First-principles data

B$_{2}$PSb in P$\bar{4}$m2, No. 115 (using the B$_{2}$PAs cell parameters) was studied in DFT-r2SCAN (remark: without LO-TO splitting), where its maximum zone-center phonon frequency (no LO-TO splitting) equals 818 cm-1.

Within DFT-HSE06, Sn5Si2C in Cmm2 (remark: without LO-TO splitting) is found to have a maximum zone-center phonon frequency (no LO-TO splitting) of 743 cm-1.

Within DFT-r2SCAN, δ-Al$_{3}$Ni$_{2}$ (+2.25% [0001]/[11$\bar{2}$0] shear strain) (remark: without LO-TO splitting) is found to have a maximum zone-center phonon frequency (no LO-TO splitting) of 390 cm-1.

YLu$_{3}$S$_{8}$ in P1, No. 1 was studied in DFT-PBEsol (remark: without LO-TO splitting), where its maximum zone-center phonon frequency (no LO-TO splitting) equals 506 cm-1.

LiAsN$_{2}$ in I$\bar{4}$2d, No. 122 was studied in DFT-r2SCAN (remark: without LO-TO splitting), where its maximum zone-center phonon frequency (no LO-TO splitting) equals 850 cm-1.

Ca$_{3}$AsBrCl$_{2}$ in P4/mmm, No. 123 was studied in DFT-r2SCAN (remark: without LO-TO splitting), where its maximum zone-center phonon frequency (no LO-TO splitting) equals 247 cm-1.

Within HISS, CoAl4 in R-3m (remark: doubtful: the run may have ended in a false, metastable or unconverged electronic or spin state; without LO-TO splitting) is found to have a maximum zone-center phonon frequency (no LO-TO splitting) of 318 cm-1.

Within DFT-r2SCAN, In$_{4}$AlP$_{5}$ in I$\bar{4}$, No. 82 (remark: without LO-TO splitting) is found to have a maximum zone-center phonon frequency (no LO-TO splitting) of 410 cm-1.